{"formula": "Cs2MgICl3", "sg": "Immm", "xc": "PBEsol+D3(BJ)", "remark": "doubtful: the cell and its end members may not have kept one structure", "energy of mixing from Cs2MgCl4 and Cs2MgI4 in the I4/mmm structure [meV/atom]": 74.72}
{"formula": "BaCu2AsP", "sg": "I4mm", "xc": "rSCAN", "volume [Å³/atom]": 20.2}
{"formula": "Ca3SbBrCl2", "sg": "P4/mmm", "xc": "GAM", "remark": "doubtful", "birefringence (extraordinary less ordinary index)": -0.056}
{"formula": "ordered HgS0.5Te0.5", "sg": "Pmn21", "case": "under 1.5 GPa", "xc": "B3PW91", "calculated band gap [eV]": 0.31}
{"formula": "YZrCu", "sg": "P4/nmm", "xc": "GGA-PBEsol", "elastic constant C33 [GPa]": 142.5, "elastic constant C44 [GPa]": 28.73, "Poisson's ratio (Hill average)": 0.345, "longitudinal speed of sound in a polycrystal [km/s]": 4.307, "transverse speed of sound in a polycrystal [km/s]": 2.096, "elastic Debye temperature [K]": 251.2}
{"formula": "ZrVCu", "sg": "Imma", "xc": "optB88-vdW", "remark": "doubtful: it includes the strain energy of another functional's geometry", "energy of formation [eV/atom]": -0.01}
{"formula": "NaLaSn2O6", "sg": "R3", "xc": "SevenNet-l3i5 (machine-learned potential)", "remark": "doubtful: the cell is unstable against strain in DFT", "shear modulus (Hill average) [GPa]": 54.44, "Young's modulus (Hill average) [GPa]": 142.4, "elastic constant C11 [GPa]": 241.9, "elastic constant C12 [GPa]": 111.4, "elastic constant C13 [GPa]": 73.03, "elastic constant C33 [GPa]": 155.8}
{"formula": "Ba2CdC3N6", "sg": "C2/m", "xc": "GGA-PBEsol", "mean electronic relative permittivity": 3.725, "long-wavelength refractive index (mean over directions)": 1.930}
{"formula": "CaZnTa2N2O4", "sg": "I-42m", "xc": "mBEEF", "mean electron mass [m_e]": 0.54}
{"formula": "HfAuCd2", "sg": "F-43m", "xc": "GGA-PBEsol", "energy of formation [eV/atom]": -0.22}
{"formula": "Co2NiAl3", "sg": "P4/mmm", "xc": "LDA", "density of states within about 0.2 eV of the Fermi level [states/eV per atom]": 0.593}
{"formula": "Hf2TaCN2", "sg": "I4mm", "xc": "vdW-DF-cx", "density of states within about 0.2 eV of the Fermi level [states/eV per atom]": 0.266}